Compound, Method, Result
a single Hf adatom on Ta(110), r2SCAN+rVV10, "minimum adatom–Ta distance in the ground-state adsorption geometry 2.69 Å; zad − z_top(clean) at the lowest-energy site 2.01 Å; atoms-in-molecules (AIM) charge at the lowest-energy site 0.34 e; adatom local spin magnetic moment, magnitude, by Hirshfeld analysis at the energetically most favorable site 0.00 μ_B"
isolated S adatom on clean Ta-terminated θ-TaN(0001), rev-vdW-DF2, "d_min(adatom–Ta) at the saddle point of the lowest-energy hopping path 2.39 Å; adatom height at the transition state of the easiest hop, relative to the clean surface's outermost atom 1.88 Å; q_Bader at the saddle point of the easiest hop -0.99 e; adatom spin moment magnitude (Hirshfeld) at the lowest-barrier hopping saddle point 0.00 μ_B"